First-principles data

Formula; Space group; Case; Functional; Result
Al4InAs2Sb3; Cm; +1% uniaxial deformation along [010]; DFT (PBEsol); minimum optical phonon frequency ω_min at the Γ point (imaginary modes negative) 40.72 cm⁻¹
Hf2Ga2O7; C2/m; -; evGW@r2SCAN; theoretical electronic band gap 5.0 eV
Hg3S2Se; Pmn21; -; Stillinger-Weber (force field); minimum optical phonon frequency ω_min at the Γ point (imaginary modes negative) 36.28 cm⁻¹
MoNb2TaP4; Pmm2; -; PBEsol+SOC; DOS near EF (about ±0.2 eV) 0.335 states/eV per atom
SnGe5Pb2; R3m; -; DFT (PBEsol); theoretical electronic band gap 0.0 eV
NiCo2Si3P6; C2; -1.2% (010) biaxial strain; DFT (r2SCAN); V/N 16 Å3/atom
Si3C; P-4m2; -0.8% (001) biaxial strain; DFT (PBEsol); room-temperature resistivity 61 micro-ohm cm
Co2TiSi2; I4/mmm; -; DFT (r2SCAN); theoretical electronic band gap 0.0 eV